compound, case, functional, remark, stable charge state at the VBM of Si0.75Ge0.25 [e], stable charge state for the Fermi level at the Si0.75Ge0.25 conduction band minimum [e]
Ni on Si's site near the interface of pseudomorphic Si0.75Ge0.25 on Si(001), "depth 1.9 Å in Si (interface 1), site coordinated by 4 Si", hybrid DFT (HSE06), one site in one model; shallow levels aren't counted, 0.00, -2
interstitial H near the interface of SiO2 on relaxed Si0.75Ge0.25(001), "within amorphous SiO2, 5.8 Å off interface 2, attached to 1 O in charge state q = +1, to 1 Si in charge state q = -1", hybrid DFT (HSE06), one site in one model; shallow levels aren't counted; its depth differs with its charge, 1, -1
interstitial hydrogen close to the interface of a HfO2/SiO2 bilayer on (001)-oriented Si0.75Ge0.25 biaxially strained to the Si lattice constant, "1.4 Å into the amorphous SiO2 from interface 4, the lower (001) face of Si0.75Ge0.25 against SiO2, bonded to 1 Si at charge +1, bonded to 1 Si at charge -1", hybrid DFT (HSE06), one site in one model; shallow levels aren't counted; its rebonding leaves an atom further out short of a bond, 1, -1